DFT results

LAK predicts that Cs2TaNbO6 (Fm-3m) has a m$_e$* of 0.47 m₀. LDA predicts that BaCdAsF (P4/nmm) (+3% uniaxial strain along [001]) has a m$_e$* of 0.25 m₀. RPBE predicts that Mg2Hf3O8 (P63mc) has a m$_e$* of 1.57 m₀. r2SCAN gives ScAl$_2$B$_5$As$_8$ (Cm, no. 8) a m$_e$* of 0.26 m₀.